Simulation summary

CsH5P2O8 (P-1), -1.5% biaxial strain in the (100) plane; r²SCAN; lattice constant a 6.843 Å; b lattice parameter 7.670 Å; lattice constant c 8.022 Å; density 2.863 g/cm^3; mean NN distance 1.321 Å; shortest H–neighbor distance in the first coordination shell 0.971 Å
BaLaNO (R3m), -0.8% biaxial strain in the (0001) plane; HSE06; lattice constant a 3.761 Å; lattice constant c 19.11 Å; density 6.516 g/cm^3; mean NN distance 2.593 Å; shortest La–neighbor distance in the first coordination shell 2.480 Å; longest La bond length in the first coordination shell 2.687 Å
Ga2PSb (P3m1); PBEsol; lattice constant a 4.072 Å; lattice constant c 26.91 Å; density 5.021 g/cm^3; mean NN distance 2.444 Å
Fe2O13Sr2Ti4 (C2/m); PBE+U; lattice constant a 15.13 Å; b lattice parameter 3.838 Å; lattice constant c 9.352 Å; β angle of the conventional unit cell 98.40 °